With r2SCAN-D4//ωB97X-D3(BJ), we obtain for the gas-phase ligand exchange WH2Cp2 + AlH3 → WH3Cp + AlH2Cp (remark: not checked against measurements; strong spin-orbit coupling is left out) a relative enthalpy of the triplet transition state for step 1 of 2 at 298 K (separated reactants = 0) of 56.3 kJ/mol.
With ωB97M-V//ωB97X-D3(BJ) (ωB97X-V for some structures), we obtain for the gas-phase ligand exchange MoOCl4 + AlH3 → MoH(O)Cl3 + AlH2Cl (remark: not checked against measurements) a TS enthalpy at 298 K relative to separated reactants (singlet pathway, step 2 of 2) of -94.1 kJ/mol.